Simulation summary

Calculations on ZrTi₂V₃C₆ (C2/m, #12) with HSE06 yield a density of states within about 0.4 eV of the Fermi level of 0.319 states/eV per atom.
Calculations on a Pb dopant on a Ge site (PbGe) in Pd₆Ge₂As (P31m, #157) (1-in-12 replacement) with WC yield a density of states within about 0.4 eV of the Fermi level of 0.275 states/eV per atom.
Calculations on a Sc dopant on a Ru site (ScRu) in Ru₂B₃ (P6₃/mmc, #194) (1-in-16 replacement) with PBEsol yield a density of states within about 0.4 eV of the Fermi level of 0.243 states/eV per atom.
Calculations on ZrNb₃CN₃ (P3m1, #156) with LDA yield a density of states within about 0.4 eV of the Fermi level of 0.385 states/eV per atom.
Calculations on TaRhCu2 (I-4m2) with BLYP yield a density of states within about 0.4 eV of the Fermi level of 0.590 states/eV per atom.
Calculations on Pt₇Cu (Fm3̄m, #225) with LDA yield a density of states within about 0.4 eV of the Fermi level of 1.188 states/eV per atom.
Calculations on BaCa₂Mg (P4/mmm, #123) with PBEsol yield a density of states within about 0.4 eV of the Fermi level of 1.264 states/eV per atom.
Calculations on TiMoPd (P4/nmm) with PBEsol yield a density of states within about 0.4 eV of the Fermi level of 0.670 states/eV per atom.
Calculations on an Al dopant on a Ge site (AlGe) (10-fold site) in ZrTi₆Ge₄ (C2/m, #12) (1-in-12 replacement) with LDA yield a density of states within about 0.4 eV of the Fermi level of 1.004 states/eV per atom.
With r2SCAN, we obtain for a neutral Ga-on-La antisite in LaCu2GaGe (I4mm) (25-atom cell) a density of states within about 0.4 eV of the Fermi level of 0.365 states/eV per atom.
Calculations on Ti₄Ta₂C₅ (C2/m, #12) with r2SCAN yield a density of states within about 0.4 eV of the Fermi level of 0.314 states/eV per atom.
Calculations on tetragonal yttrium disilicide with TPSS yield a density of states within about 0.4 eV of the Fermi level of 0.448 states/eV per atom.
With v2-sregTM, we obtain for a Bi dopant on a Ge site (BiGe) in Ba₂Ga₃Al₄Ge (P4̄m2, #115) (1-in-4 replacement) a density of states within about 0.4 eV of the Fermi level of 0.270 states/eV per atom.
Calculations on a Re dopant on a Ta site (ReTa) in L12 TaRh₃ (1-in-8 replacement) with r2SCAN-L yield a density of states within about 0.4 eV of the Fermi level of 0.631 states/eV per atom.
With r2SCAN, we obtain for Sr3BiS4 (I4/mmm) a density of states within about 0.4 eV of the Fermi level of 0.143 states/eV per atom.
With LDA, we obtain for Ca₂PdAu (P4/mmm, #123) a density of states within about 0.4 eV of the Fermi level of 0.447 states/eV per atom.
With HSE06, we obtain for MgPd6Ga8 (R-3) a density of states within about 0.4 eV of the Fermi level of 0.231 states/eV per atom.
Calculations on a Sn dopant on a Mg site (SnMg) in Ca₄MgAg₅ (P4/mmm, #123) (1-in-4 replacement) with PBEsol yield a density of states within about 0.4 eV of the Fermi level of 0.536 states/eV per atom.
With TM, we obtain for a neutral Se vacancy defect (VSe) (site 4 of 4) in TaPt₃S₄Se₄ (P3m1, #156) (36 atoms per supercell) a density of states within about 0.4 eV of the Fermi level of 0.313 states/eV per atom.
With r2SCAN, we obtain for a neutral Sn vacancy defect (VSn) (site 1 of 2) in MoPd₁₂Sn₃ (P4/mmm, #123) (32 atoms per supercell) a density of states within about 0.4 eV of the Fermi level of 0.521 states/eV per atom, a spin polarisation near the Fermi level of 18.50 %, a net spin moment of the cell of 2.081 μB and a largest spin moment on one atom of 0.952 μB.
Calculations on a neutral O vacancy defect (VO) (3-fold site) in BaScP₂O₈ (P3̄m1, #164) (36 atoms per supercell) with HSE06 yield a density of states within about 0.4 eV of the Fermi level of 0.456 states/eV per atom.
Calculations on Sc₈TiC₆ (P1, #1) (intermediate defect pair) with PBEsol yield a density of states within about 0.4 eV of the Fermi level of 0.676 states/eV per atom and an interaction energy of the pair (negative for attraction) of -0.070 eV.
With WC, we obtain for NiCuZnAl (P4mm, #99) a density of states within about 0.4 eV of the Fermi level of 0.348 states/eV per atom.
Calculations on a neutral N vacancy (site 1 of 2) in Hf2Nb2CN2 (Imm2) (35-atom cell) with HSE06 yield a density of states within about 0.4 eV of the Fermi level of 0.315 states/eV per atom.
Calculations on neutral Au on the Ir site (AuIr) in Sr₂IrAuIn₄ (Amm2, #38) (32 atoms per supercell) with optPBE-vdW yield a density of states within about 0.4 eV of the Fermi level of 0.469 states/eV per atom.
Calculations on RuCoRh (Pmm2) with r2SCAN yield a density of states within about 0.4 eV of the Fermi level of 1.131 states/eV per atom, a spin polarisation near the Fermi level of -14.35 % and a largest spin moment on one atom of 1.963 μB.
Calculations on CaAuIn (Pnma, #62) with HSE12 yield a density of states within about 0.4 eV of the Fermi level of 0.328 states/eV per atom.
Calculations on neutral Sn on the Te site (SnTe) (site 2 of 2) in Sn₄S₃Se₃Te₂ (Pm, #6) (24 atoms per supercell) with rVV10 yield a density of states within about 0.4 eV of the Fermi level of 0.301 states/eV per atom.
With WC, we obtain for alpha-titanium(III) oxide a density of states within about 0.4 eV of the Fermi level of 0.586 states/eV per atom.
Calculations on In₄Bi₂SeS₇ (Cm, #8) with PBEsol yield a density of states within about 0.4 eV of the Fermi level of 0.261 states/eV per atom.
Calculations on Ge substituting for In (site 2 of 2) in InBP2 (R3m) (1 in 8) with HSE06 yield a density of states within about 0.4 eV of the Fermi level of 0.102 states/eV per atom.
Calculations on a Mn dopant on a Co site (MnCo) in Ir₂Co (C2/m, #12) (8.33% Mn doping) with r2SCAN yield a density of states within about 0.4 eV of the Fermi level of 1.003 states/eV per atom, a spin polarisation near the Fermi level of -4.18 %, a net spin moment of the cell of 29.5 μB and a largest spin moment on one atom of 3.456 μB.